Simulation summary

According to r²SCAN, Sc3CoSi2 [Pnma] (remark: the magnetic order is undecided) has a maximum on-site magnetic moment of 0.81 Bohr magnetons, a μ0M of 0.02 T, an abs(P(EF)) of 16 % and an energetic preference for ferromagnetism over the lowest-lying alternative ordering of 0.0 meV per magnetic atom.
According to r2SCAN+rVV10, GdCuHg22Cd8S32 [P-42m] (remark: the magnetic order is undecided) has a maximum on-site magnetic moment of 6.97 Bohr magnetons, a μ0M of 0.05 T and an energetic preference for ferromagnetism over the lowest-lying alternative ordering of 0.0 meV per magnetic atom.
At the r²SCAN level, Ba2Zr2Al7Pb [P-3m1] shows a maximum on-site magnetic moment of 0.62 Bohr magnetons, a μ0M of 0.00 T, an abs(P(EF)) of 0.00 % and an energetic preference for ferromagnetism over the lowest-lying alternative ordering of -9.1 meV per magnetic atom.
At the r2SCAN+rVV10 level, Cs18O4Te3 [P21/m] (remark: the magnetic order is undecided) shows a maximum on-site magnetic moment of 0.03 Bohr magnetons, a μ0M of 0.02 T and an abs(P(EF)) of 17 %.
At the r²SCAN level, SrIn14TcO24 [P-1] (remark: the magnetic order is undecided) shows a maximum on-site magnetic moment of 1.77 Bohr magnetons, a μ0M of 0.07 T and an energetic preference for ferromagnetism over the lowest-lying alternative ordering of 0.0 meV per magnetic atom.
At the r²SCAN level, ScNbFeAl3 [Cm] (remark: the magnetic order is undecided) shows a maximum on-site magnetic moment of 2.52 Bohr magnetons, a μ0M of 0.00 T, an abs(P(EF)) of 0.00 % and an energetic preference for ferromagnetism over the lowest-lying alternative ordering of -3 meV per magnetic atom.
According to r²SCAN, FeGa7N8 [P3m1] has a maximum on-site magnetic moment of 3.60 Bohr magnetons, a μ0M of 0.00 T and an energetic preference for ferromagnetism over the lowest-lying alternative ordering of -32.3 meV per magnetic atom.
At the r²SCAN level, Y3O [P6322] shows a maximum on-site magnetic moment of 0.14 Bohr magnetons, a μ0M of 0.00 T and an abs(P(EF)) of 0.00 %.
According to r2SCAN+U+rVV10, TlFe(CO3)(TeO3) [P1] has a maximum on-site magnetic moment of 3.86 Bohr magnetons, a μ0M of 0.00 T and an energetic preference for ferromagnetism over the lowest-lying alternative ordering of -19 meV per magnetic atom.
According to r²SCAN, TiB3O6 [P63cm] has a maximum on-site magnetic moment of 0.43 Bohr magnetons, a μ0M of 0.00 T and an energetic preference for ferromagnetism over the lowest-lying alternative ordering of -52 meV per magnetic atom.
According to r2SCAN+U, MnAlTi5TaO16 [Cmm2] has a maximum on-site magnetic moment of 2.60 Bohr magnetons and an energetic preference for ferromagnetism over the lowest-lying alternative ordering of -4 meV per magnetic atom.
At the r²SCAN level, Sr2ScRhO6 [P21/c] shows a maximum on-site magnetic moment of 0.91 Bohr magnetons, a μ0M of 0.19 T, an abs(P(EF)) of 100 % and an energetic preference for ferromagnetism over the lowest-lying alternative ordering of 31 meV per magnetic atom.
At the r²SCAN level, ZrPtIn [F-43m] shows a maximum on-site magnetic moment of 0.33 Bohr magnetons, a μ0M of 0.17 T, an abs(P(EF)) of 81 % and an energetic preference for ferromagnetism over the lowest-lying alternative ordering of 22 meV per magnetic atom.
At the r2SCAN+U level, Ni(HCO2)2·2H2O [P21/c] shows a maximum on-site magnetic moment of 1.74 Bohr magnetons, a μ0M of 0.00 T and an energetic preference for ferromagnetism over the lowest-lying alternative ordering of -3 meV per magnetic atom.
At the r²SCAN level, Tb5NiBi2 [Pnma] (remark: 4f moments left out) shows a maximum on-site magnetic moment of 0.15 Bohr magnetons, a μ0M of 0.05 T and an abs(P(EF)) of 39 %.
At the r²SCAN level, Mo19FeSi40 [C222] shows a maximum on-site magnetic moment of 1.82 Bohr magnetons, a μ0M of 0.03 T, an abs(P(EF)) of 81 % and an energetic preference for ferromagnetism over the lowest-lying alternative ordering of 4 meV per magnetic atom.
At the r2SCAN+U level, WSi2O6 [C2/c] shows a maximum on-site magnetic moment of 0.87 Bohr magnetons, a μ0M of 0.00 T and an energetic preference for ferromagnetism over the lowest-lying alternative ordering of -37 meV per magnetic atom.
At the r²SCAN level, Co2Ru [Cmcm] shows a maximum on-site magnetic moment of 1.73 Bohr magnetons, a μ0M of 0.00 T, an abs(P(EF)) of 0.00 % and an energetic preference for ferromagnetism over the lowest-lying alternative ordering of -25.1 meV per magnetic atom.
According to r²SCAN, CoRh2Zn [Fm-3m] has a maximum on-site magnetic moment of 2.45 Bohr magnetons, a μ0M of 0.86 T and an energetic preference for ferromagnetism over the lowest-lying alternative ordering of 199 meV per magnetic atom.
According to r2SCAN+U+rVV10, VWO5 [P4/n] has a maximum on-site magnetic moment of 0.69 Bohr magnetons, a μ0M of 0.00 T and an energetic preference for ferromagnetism over the lowest-lying alternative ordering of -4.7 meV per magnetic atom.
According to r²SCAN, FeSi64 [P-43m] has a maximum on-site magnetic moment of 1.97 Bohr magnetons, a μ0M of 0.00 T and an energetic preference for ferromagnetism over the lowest-lying alternative ordering of -3 meV per magnetic atom.
According to r²SCAN, CsPd2Rh2O8 [P42/m] (remark: the magnetic order is undecided) has a maximum on-site magnetic moment of 0.30 Bohr magnetons, a μ0M of 0.07 T, an abs(P(EF)) of 95 % and an energetic preference for ferromagnetism over the lowest-lying alternative ordering of 3 meV per magnetic atom.
According to r2SCAN+U, Sr6MgFe2WO14 [P4/n] (remark: the magnetic order is undecided) has a maximum on-site magnetic moment of 3.49 Bohr magnetons, a μ0M of 0.30 T, an abs(P(EF)) of 100 % and an energetic preference for ferromagnetism over the lowest-lying alternative ordering of 0.0 meV per magnetic atom.
At the r²SCAN level, KNa11Rh6F36 [P3] (remark: the magnetic order is undecided) shows a maximum on-site magnetic moment of 0.58 Bohr magnetons, a μ0M of 0.00 T and an energetic preference for ferromagnetism over the lowest-lying alternative ordering of -1 meV per magnetic atom.